{"formula": "Ba2LiCu", "sg": "P4/mmm", "xc": "MS1", "remark": "doubtful", "mean Fermi velocity [10⁵ m/s]": 3.457}